Task: estimate the r2SCAN+rVV10 result for a top Y atom (originally bonded to 8 F) carrying 3 I (the surface has 3 F fewer) on (010)-oriented YF3 surface (cell area 1.66 nm²).
Answer: Bader charge on Y 2.32 e, net Bader charge of all ligands -2.00 e, displacement of the Y atom away from the surface 0.03 Å, shortest bond distance from the Y atom to the surface 2.25 Å and number of unbroken bonds between the Y atom and the surface 6

Task: estimate the r²SCAN result for an In atom (neighbours O at 2.11, 2.14, 2.20 and 2.53 Å; nearest metal In at 3.30 Å; 2.01 Å from the defect) with the most spin in its sphere at an O vacancy holding one H (charge 0; as H on metal; the missing O was bonded to 2 In and 1 Ga; nearest metals In at 2.0 Å, Ga at 2.2 Å, Ga at 2.9 Å, In at 3.3 Å and In at 3.6 Å) in a-In-Ga-O (cation ratio In:Ga = 3:1) (remark: a learned potential made the glass; it may ionize in a larger cell; this form is never the stable one in HSE06).
Answer: atomic s spin population ρs in the PAW sphere 0.198 electrons, p-orbital spin population in the atom's PAW sphere 0.065 electrons and d contribution to the atomic spin moment inside the PAW sphere -0.004 electrons

Q: What does HSE give for a niobium atom occupying an aluminum lattice site in Al3As4In in P-43m (ordered alloy) (remark: less sure for a partly filled d or f shell)?
A: The (0/+) level relative to the valence band maximum is 0.72 eV, the (0/+) level's depth below the conduction band minimum is 1.43 eV, the (−/0) level relative to the valence band maximum is 2.02 eV and the (−/0) level's depth below the conduction band minimum is 0.13 eV.

Task: estimate the r2SCAN+rVV10 result for a polar Pca2_1 Hf0.5Zr0.5O2(001) slab between the N faces of two TiN(111) electrodes shorted together (ordered-alloy film 6 cation planes thick, rock-salt TiN strained to match it, abrupt single-domain model, polarization from the cubic fluorite reference, plane 1 next to the interface P points away from) (remark: not checked against measurements; an electrode reconstructed).
Answer: g(EF) for cation layer 1 0.00018 per eV per cation, g(EF) for cation layer 2 9.7e-06 per eV per cation, g(EF) for cation layer 3 4e-06 per eV per cation, g(EF) for cation layer 4 3.2e-05 per eV per cation, g(EF) for cation layer 5 0.00028 per eV per cation and g(EF) for cation layer 6 0.0043 per eV per cation

Task: estimate the r2SCAN molecular dynamics result for the recoil ejection of TiO from the surface of TiN(100) after 1.4 per nm² N-to-2 O replacements on the bare surface (collective outward surface-normal recoil of 12.45 eV on TiO with its co-shared ligands, 4 Ti-N and 4 O-Ti substrate bonds, Ti 2.24 Å below the highest atom, 0.71 nm² cell, 0 K, one trajectory).
Answer: net potential-energy increase ΔEp after 110.07 fs 10.41 eV, net potential-energy increase ΔEp after 145.52 fs 11.13 eV and net potential-energy increase ΔEp after 192.21 fs 10.33 eV

Q: What does r²SCAN give for an H on metal at an O vacancy holding one H (charge -1; with two electrons trapped on metals) in a-Ga-Zn-O (cation ratio Ga:Zn = 1:1) (remark: such values missed their lab check, which had only other elements; a learned potential made the glass; some sites may ionize in a larger cell; some sites aren't minima in HSE06; some sites include a lasting rearrangement of the glass)?
A: The ²H C_Q magnitude (mean of 27 sites) is 0.070 MHz, the lowest absolute value of C_Q(²H) across 27 sites is 0.044 MHz, the maximum magnitude of the ²H quadrupolar coupling constant C_Q over 27 sites is 0.090 MHz, the 1σ width of the distribution of ²H quadrupolar coupling (C_Q) magnitudes over 27 sites is 0.012 MHz, the average of abs(C_Q) for hydrogen-2 over the 3 sites where it is bound to 1 Ga is 0.078 MHz and the average of abs(C_Q) for hydrogen-2 over the 4 sites where it is bound to 2 Ga is 0.081 MHz.

Task: estimate the PBE0-D3(BJ) on r2SCAN+rVV10 geometries result for the reaction B-N + H2S → B-SH + H-N of one molecule with one B-N bond in amorphous BN with sp² bonding (single site chosen for a low-energy TS and product: bond length 1.48 Å, B under attack bound to 3 N, departing N bound to 3 B with angles of 102° and 143° to that bond) (remark: not checked against measurements; the glass is a bond-switching model).
Answer: energy of the molecular precursor state relative to the gas-phase molecule plus the empty glass -0.51 eV

Task: estimate the r²SCAN result for a chlorine atom occupying a tellurium lattice site adjacent to a phosphorus atom occupying a tellurium lattice site in zinc telluride (charge 0, Cs symmetry, local vibrational mode: the 5th highest of 9, mostly of atoms other than the defect's P and Cl, in a phonon gap).
Answer: greater of the fractional contributions to the mode kinetic energy from the 2 Zn neighbours 2.33 Å away from the P of the defect 0.17, kinetic energy fraction of the mode localized on the smaller contributor of the 2 Zn neighbors at 2.33 Å from the defect P 0.15, kinetic energy fraction of the mode localized on a Zn neighbor at 2.34 Å from the defect P 0.12 and kinetic energy fraction of the mode localized on a Zn neighbor at 2.28 Å from the defect P 0.05